{"compound": "AuI(001) grown on SrCaGe(100)", "method": "r2SCAN+rVV10 with HSE06 band edges", "valence offset (film less substrate) [eV]": -0.0170, "conduction offset (film less substrate) [eV]": 1.23}
{"compound": "P-31m InSiTe3(0001) on C2221 Y3TaO7(110)", "method": "r2SCAN+rVV10 with HSE06 band edges", "valence offset (film less substrate) [eV]": 1.92, "conduction offset (film less substrate) [eV]": -2.28}
{"compound": "InGaP2(100) [zincblende (110)] grown on HfS2(0001)", "method": "r2SCAN+rVV10 with HSE06 band edges", "valence offset (film less substrate) [eV]": 1.10, "conduction offset (film less substrate) [eV]": 1.03}
{"compound": "Sr3V2O8(0001) grown on CaMg2N2(0001)", "method": "r2SCAN+rVV10 with HSE06 band edges", "valence offset (film less substrate) [eV]": -3.60, "conduction offset (film less substrate) [eV]": -1.67}
{"compound": "BaZrN2(001) grown on AgIn5Se8(001)", "method": "r2SCAN+rVV10 with HSE06 band edges", "valence offset (film less substrate) [eV]": 1.27, "conduction offset (film less substrate) [eV]": 2.07}
{"compound": "CaHCl(001) grown on Rb2S(110)", "method": "r2SCAN+rVV10 with HSE06 band edges", "valence offset (film less substrate) [eV]": -2.53, "conduction offset (film less substrate) [eV]": -0.573}
{"compound": "C2/c MgGeO3(110) on I4/mmm Bi2O2Se(103)", "method": "r2SCAN+rVV10 with HSE06 band edges", "valence offset (film less substrate) [eV]": -2.60, "conduction offset (film less substrate) [eV]": 1.03}
{"compound": "CaTiO3(010) grown on SrTiO3(100)", "method": "r2SCAN+rVV10 with HSE06 band edges", "valence offset (film less substrate) [eV]": -0.400, "conduction offset (film less substrate) [eV]": 0.191}
{"compound": "K2MgH4(001) grown on Si(100)", "method": "r2SCAN+rVV10 with HSE06 band edges", "valence offset (film less substrate) [eV]": -3.58, "conduction offset (film less substrate) [eV]": -0.0915}
{"compound": "BaMgF4(010) grown on InP(110)", "method": "r2SCAN+rVV10 with HSE06 band edges", "valence offset (film less substrate) [eV]": -5.47, "conduction offset (film less substrate) [eV]": 2.61}
{"compound": "XeF4(100) grown on MoSe2(0001)", "method": "r2SCAN+rVV10 with HSE06 band edges", "valence offset (film less substrate) [eV]": -4.12, "conduction offset (film less substrate) [eV]": -0.874}
{"compound": "I-42d CuGaS2(110) on C2221 Y3TaO7(100)", "method": "r2SCAN+rVV10 with HSE06 band edges", "valence offset (film less substrate) [eV]": 1.56, "conduction offset (film less substrate) [eV]": -1.32}
{"compound": "I-42m Cu2ZnGeSe4(001) on Pm-3m SrTiO3(100)", "method": "r2SCAN+rVV10 with HSE06 band edges", "valence offset (film less substrate) [eV]": 1.81, "conduction offset (film less substrate) [eV]": -0.734}
{"compound": "KCl(110) grown on trigonal GeO2(10-11)", "method": "r2SCAN+rVV10 with HSE06 band edges", "valence offset (film less substrate) [eV]": 0.915, "conduction offset (film less substrate) [eV]": 2.08}
{"compound": "CaZnF4(001) grown on Bi2Te2S(0001)", "method": "r2SCAN+rVV10 with HSE06 band edges", "valence offset (film less substrate) [eV]": -5.00, "conduction offset (film less substrate) [eV]": 2.59}
{"compound": "NaInSe2(10-14) grown on InGaAs2(100) [zincblende (110)]", "method": "r2SCAN+rVV10 with HSE06 band edges", "valence offset (film less substrate) [eV]": -1.49, "conduction offset (film less substrate) [eV]": -0.270}
{"compound": "SrCaSi(001) grown on As2Te3(100)", "method": "r2SCAN+rVV10 with HSE06 band edges", "valence offset (film less substrate) [eV]": 0.247, "conduction offset (film less substrate) [eV]": 0.423}
{"compound": "SiC2N4(110) grown on Ge(110)", "method": "r2SCAN+rVV10 with HSE06 band edges", "valence offset (film less substrate) [eV]": -2.77, "conduction offset (film less substrate) [eV]": 2.13}
{"compound": "P63/mmc K3As(0001) on Pm-3m BaSnO3(100)", "method": "r2SCAN+rVV10 with HSE06 band edges", "valence offset (film less substrate) [eV]": 2.17, "conduction offset (film less substrate) [eV]": 0.310}
{"compound": "MgGeAs2(110) grown on Ge(110)", "method": "r2SCAN+rVV10 with HSE06 band edges", "valence offset (film less substrate) [eV]": -0.890, "conduction offset (film less substrate) [eV]": -0.0483}
{"compound": "YNiBi(110) grown on hexagonal MoTe2(0001)", "method": "r2SCAN+rVV10 with HSE06 band edges", "valence offset (film less substrate) [eV]": 0.874, "conduction offset (film less substrate) [eV]": -0.115}
{"compound": "AlInP2(001) [zincblende (100)] grown on KMgF3(100)", "method": "r2SCAN+rVV10 with HSE06 band edges", "valence offset (film less substrate) [eV]": 4.22, "conduction offset (film less substrate) [eV]": -3.40}
{"compound": "BaMoO4(001) grown on tetragonal PbTiO3(100)", "method": "r2SCAN+rVV10 with HSE06 band edges", "valence offset (film less substrate) [eV]": -2.63, "conduction offset (film less substrate) [eV]": 0.0330}
{"compound": "GaAs(111)B grown on SrZn2P2(0001)", "method": "r2SCAN+rVV10 with HSE06 band edges", "valence offset (film less substrate) [eV]": -0.149, "conduction offset (film less substrate) [eV]": -0.289}